With Meep, on r2SCAN, we obtain for MgNb2N3 (P6322) an extinction ratio of the wire grid at 248 nm of 45.9 dB and a wire-grid polarizer transmittance at 248 nm of 42 %.